Calculated properties

compound	space group	functional	result
Ba3CuSi2	Pnma	r2SCAN meta-GGA	plasma frequency 1.54 eV; rms Fermi velocity 2.28 ×10⁵ m/s; resistivity times mean free path 50.1 ×10⁻¹⁶ Ω m²; lowest plasma frequency 0.60 eV; highest plasma frequency 2.40 eV; resistivity times mean free path along best axis 21.5 ×10⁻¹⁶ Ω m²
Y2Ni3	Fdd2	r2SCAN meta-GGA	plasma frequency 1.90 eV; rms Fermi velocity 1.98 ×10⁵ m/s; resistivity times mean free path 29.3 ×10⁻¹⁶ Ω m²; lowest plasma frequency 1.62 eV; highest plasma frequency 2.16 eV; resistivity times mean free path along best axis 24.7 ×10⁻¹⁶ Ω m²
Y2Co2SnC	Immm	r2SCAN meta-GGA	plasma frequency 3.23 eV; rms Fermi velocity 3.49 ×10⁵ m/s; resistivity times mean free path 18.0 ×10⁻¹⁶ Ω m²; lowest plasma frequency 2.77 eV; highest plasma frequency 3.82 eV; resistivity times mean free path along best axis 14.4 ×10⁻¹⁶ Ω m²
Ba4CaCu3O9	Pm-3n	r2SCAN meta-GGA	plasma frequency 2.30 eV; rms Fermi velocity 3.63 ×10⁵ m/s; resistivity times mean free path 42.9 ×10⁻¹⁶ Ω m²
ScAuAl	P-62m	r2SCAN meta-GGA	plasma frequency 3.88 eV; rms Fermi velocity 5.34 ×10⁵ m/s; resistivity times mean free path 17.9 ×10⁻¹⁶ Ω m²; lowest plasma frequency 2.51 eV; highest plasma frequency 5.71 eV; resistivity times mean free path along best axis 8.29 ×10⁻¹⁶ Ω m²
Mg6Ag5Bi	Immm	r2SCAN meta-GGA	plasma frequency 5.49 eV; rms Fermi velocity 8.90 ×10⁵ m/s; resistivity times mean free path 15.2 ×10⁻¹⁶ Ω m²; lowest plasma frequency 5.03 eV; highest plasma frequency 6.21 eV; resistivity times mean free path along best axis 12.1 ×10⁻¹⁶ Ω m²
PdIn2Ga3	P63/mmc	r2SCAN meta-GGA	plasma frequency 7.01 eV; rms Fermi velocity 10.8 ×10⁵ m/s; resistivity times mean free path 11.4 ×10⁻¹⁶ Ω m²; lowest plasma frequency 5.58 eV; highest plasma frequency 7.63 eV; resistivity times mean free path along best axis 10.0 ×10⁻¹⁶ Ω m²
Hf5O2	C2/c	r2SCAN meta-GGA	plasma frequency 1.98 eV; rms Fermi velocity 3.07 ×10⁵ m/s; resistivity times mean free path 40.9 ×10⁻¹⁶ Ω m²; lowest plasma frequency 1.68 eV; highest plasma frequency 2.43 eV; resistivity times mean free path along best axis 27.3 ×10⁻¹⁶ Ω m²
Pd5GaAs	P4/mmm	r2SCAN meta-GGA	plasma frequency 3.08 eV; rms Fermi velocity 6.81 ×10⁵ m/s; resistivity times mean free path 37.5 ×10⁻¹⁶ Ω m²; lowest plasma frequency 2.95 eV; highest plasma frequency 3.32 eV; resistivity times mean free path along best axis 31.5 ×10⁻¹⁶ Ω m²
Mg2Ag7Zn2	Imm2	r2SCAN meta-GGA	plasma frequency 6.82 eV; rms Fermi velocity 10.8 ×10⁵ m/s; resistivity times mean free path 11.8 ×10⁻¹⁶ Ω m²; lowest plasma frequency 6.04 eV; highest plasma frequency 7.26 eV; resistivity times mean free path along best axis 10.5 ×10⁻¹⁶ Ω m²
La4Fe3IrSi4	P-4m2	r2SCAN meta-GGA	plasma frequency 1.81 eV; rms Fermi velocity 1.90 ×10⁵ m/s; resistivity times mean free path 31.8 ×10⁻¹⁶ Ω m²; lowest plasma frequency 1.70 eV; highest plasma frequency 2.03 eV; resistivity times mean free path along best axis 26.3 ×10⁻¹⁶ Ω m²
Y4ZnAl3	Imm2	r2SCAN meta-GGA	plasma frequency 2.75 eV; rms Fermi velocity 3.31 ×10⁵ m/s; resistivity times mean free path 22.9 ×10⁻¹⁶ Ω m²; lowest plasma frequency 1.47 eV; highest plasma frequency 3.87 eV; resistivity times mean free path along best axis 12.4 ×10⁻¹⁶ Ω m²
ordered W0.5Mo0.5C	Imm2	r2SCAN meta-GGA	plasma frequency 1.59 eV; rms Fermi velocity 5.01 ×10⁵ m/s; resistivity times mean free path 111 ×10⁻¹⁶ Ω m²; lowest plasma frequency 1.03 eV; highest plasma frequency 1.81 eV; resistivity times mean free path along best axis 91.9 ×10⁻¹⁶ Ω m²
Mg2Ag2Al	C2/c	r2SCAN meta-GGA	plasma frequency 6.21 eV; rms Fermi velocity 10.1 ×10⁵ m/s; resistivity times mean free path 13.6 ×10⁻¹⁶ Ω m²; lowest plasma frequency 5.70 eV; highest plasma frequency 6.54 eV; resistivity times mean free path along best axis 12.5 ×10⁻¹⁶ Ω m²
Zr4Ni7Ge6	Im-3m	r2SCAN meta-GGA	plasma frequency 2.39 eV; rms Fermi velocity 2.08 ×10⁵ m/s; resistivity times mean free path 20.2 ×10⁻¹⁶ Ω m²; spin polarisation of current 33 %
Pt2Cu5Ge	Pbam	r2SCAN meta-GGA	plasma frequency 4.76 eV; rms Fermi velocity 5.54 ×10⁵ m/s; resistivity times mean free path 13.0 ×10⁻¹⁶ Ω m²; lowest plasma frequency 4.43 eV; highest plasma frequency 5.37 eV; resistivity times mean free path along best axis 10.6 ×10⁻¹⁶ Ω m²
Mg2Ni7Al12	P-6	r2SCAN meta-GGA	plasma frequency 3.41 eV; rms Fermi velocity 4.18 ×10⁵ m/s; resistivity times mean free path 21.2 ×10⁻¹⁶ Ω m²; lowest plasma frequency 3.13 eV; highest plasma frequency 3.89 eV; resistivity times mean free path along best axis 13.8 ×10⁻¹⁶ Ω m²
Sc2RuC2	P4/mbm	r2SCAN meta-GGA	plasma frequency 3.92 eV; rms Fermi velocity 5.71 ×10⁵ m/s; resistivity times mean free path 19.0 ×10⁻¹⁶ Ω m²; lowest plasma frequency 2.56 eV; highest plasma frequency 5.74 eV; resistivity times mean free path along best axis 9.57 ×10⁻¹⁶ Ω m²
Y2Ti4Ga3C3	C2/c	r2SCAN meta-GGA	plasma frequency 2.58 eV; rms Fermi velocity 3.35 ×10⁵ m/s; resistivity times mean free path 25.5 ×10⁻¹⁶ Ω m²; lowest plasma frequency 1.47 eV; highest plasma frequency 3.05 eV; resistivity times mean free path along best axis 18.2 ×10⁻¹⁶ Ω m²
Ti4Pt2O	Fd-3m	r2SCAN meta-GGA	plasma frequency 1.40 eV; rms Fermi velocity 1.21 ×10⁵ m/s; resistivity times mean free path 33.5 ×10⁻¹⁶ Ω m²; spin polarisation of current 57 %
Ba6NiPt2	C2/m	r2SCAN+rVV10	plasma frequency 2.42 eV; rms Fermi velocity 4.64 ×10⁵ m/s; resistivity times mean free path 40.6 ×10⁻¹⁶ Ω m²; lowest plasma frequency 2.32 eV; highest plasma frequency 2.50 eV; resistivity times mean free path along best axis 39.0 ×10⁻¹⁶ Ω m²
Sr2MnCrO6	P4/mmm	r2SCAN+U	plasma frequency 1.77 eV; rms Fermi velocity 2.27 ×10⁵ m/s; resistivity times mean free path 37.0 ×10⁻¹⁶ Ω m²; lowest plasma frequency 1.29 eV; highest plasma frequency 2.46 eV; resistivity times mean free path along best axis 20.4 ×10⁻¹⁶ Ω m²
ordered CaIn0.5Al0.5	Fm-3m	r2SCAN meta-GGA	plasma frequency 5.92 eV; rms Fermi velocity 9.20 ×10⁵ m/s; resistivity times mean free path 13.4 ×10⁻¹⁶ Ω m²
Cr2CoIr8	C2/m	r2SCAN meta-GGA	plasma frequency 3.00 eV; rms Fermi velocity 2.54 ×10⁵ m/s; resistivity times mean free path 15.2 ×10⁻¹⁶ Ω m²; lowest plasma frequency 2.34 eV; highest plasma frequency 3.42 eV; resistivity times mean free path along best axis 11.8 ×10⁻¹⁶ Ω m²
Zr3Ir2Zn3	P-62m	r2SCAN meta-GGA	plasma frequency 3.97 eV; rms Fermi velocity 4.49 ×10⁵ m/s; resistivity times mean free path 15.1 ×10⁻¹⁶ Ω m²; lowest plasma frequency 3.03 eV; highest plasma frequency 5.37 eV; resistivity times mean free path along best axis 9.07 ×10⁻¹⁶ Ω m²
FePd4Cu4	I4/mmm	r2SCAN meta-GGA	plasma frequency 5.71 eV; rms Fermi velocity 6.75 ×10⁵ m/s; resistivity times mean free path 11.9 ×10⁻¹⁶ Ω m²; lowest plasma frequency 5.67 eV; highest plasma frequency 5.77 eV; resistivity times mean free path along best axis 10.8 ×10⁻¹⁶ Ω m²
Ru2Ge	Pnma	r2SCAN meta-GGA	plasma frequency 3.43 eV; rms Fermi velocity 2.79 ×10⁵ m/s; resistivity times mean free path 13.0 ×10⁻¹⁶ Ω m²; lowest plasma frequency 2.66 eV; highest plasma frequency 4.35 eV; resistivity times mean free path along best axis 8.67 ×10⁻¹⁶ Ω m²
Sc3BrCl7	Cm	r2SCAN+rVV10	plasma frequency 1.48 eV; rms Fermi velocity 2.26 ×10⁵ m/s; resistivity times mean free path 52.6 ×10⁻¹⁶ Ω m²; lowest plasma frequency 0.11 eV; highest plasma frequency 1.85 eV; resistivity times mean free path along best axis 34.9 ×10⁻¹⁶ Ω m²
FePd3Pt4	C2/m	r2SCAN meta-GGA	plasma frequency 5.88 eV; rms Fermi velocity 4.89 ×10⁵ m/s; resistivity times mean free path 8.25 ×10⁻¹⁶ Ω m²; lowest plasma frequency 3.93 eV; highest plasma frequency 7.06 eV; resistivity times mean free path along best axis 5.78 ×10⁻¹⁶ Ω m²
Y4CP	C2/c	r2SCAN+rVV10	plasma frequency 1.66 eV; rms Fermi velocity 2.20 ×10⁵ m/s; resistivity times mean free path 42.3 ×10⁻¹⁶ Ω m²; lowest plasma frequency 1.15 eV; highest plasma frequency 1.98 eV; resistivity times mean free path along best axis 30.5 ×10⁻¹⁶ Ω m²
Ti2Co2In	Immm	r2SCAN meta-GGA	plasma frequency 2.37 eV; rms Fermi velocity 2.26 ×10⁵ m/s; resistivity times mean free path 22.6 ×10⁻¹⁶ Ω m²; lowest plasma frequency 1.83 eV; highest plasma frequency 2.92 eV; resistivity times mean free path along best axis 16.5 ×10⁻¹⁶ Ω m²
Cu6ScO8	Fm-3m	r2SCAN meta-GGA	plasma frequency 0.99 eV; rms Fermi velocity 2.22 ×10⁵ m/s; resistivity times mean free path 122 ×10⁻¹⁶ Ω m²; spin polarisation of current -49 %